Calculated properties

crystal	symmetry	case	functional	remark	result
amorphous In-Zn oxide (In:Zn = 2:1)	-	In atom (bonded to 5 O; 3.67 Å from the defect) at an O vacancy with one H 2.7 Å away (charge -1; as H on metal; the missing O was bonded to 3 In and 1 Zn; the metals nearest to the vacant site are In at 1.5 Å, In at 2.1 Å, Zn at 2.2 Å, In at 2.4 Å and In at 3.7 Å)	r2SCAN	not checked against measurements; a learned potential made the glass; it may ionize in a larger cell; metals trap two of the electrons, and in HSE06 such forms are almost never as stable as charge +1; without the cell's charged background, about 0.2 eV higher per unit of positive charge; with the core hole its sign may differ	initial-state In 1s binding-energy shift (relative to its element's mean in the defect-free film) -0.18 eV; initial-state In 1s binding-energy shift (relative to the same atom without the defect) 0.03 eV
gaseous Rh(SiClF2)Cl2	-	-	PW6B95-D3(BJ)//ωB97X-D3(BJ)	-	energy of the singlet relative to the triplet 4.7 kJ/mol
HZO	Pc, no. 7	aluminum replacing hafnium complexed with yttrium replacing zirconium, polar orthorhombic phase, Hf and Zr in alternate (001) planes, charge -1, spin 1/2, about C1 symmetry, nucleus: Zr with 7 O at 2.00 to 2.31 Å, 3.2 Å from the atom with the most spin	HSE06	this charge is never the stable one; the isotropic part is numerically unsure by about 3 MHz; the isotropic part lacks core polarization	isotropic ⁹¹Zr hyperfine coupling a 1.62 MHz
the reaction MoO2Br2* → MoO2Br* + Br* on Si-terminated Mo3Si(110) precovered with 11.8 O per nm²	-	1.35 nm² cell	optB88-vdW//rev-vdW-DF2	the same calculation in rev-vdW-DF2 missed its lab check on clean surfaces' barriers; the layer has a lower arrangement that the search missed; the saddle has no imaginary mode on a rigid slab; the surface itself rearranges; the layer rearranges into a higher form than its reference, and a lower one may exist	energy of the transition state less that on the clean surface, both relative to the gas 0.85 eV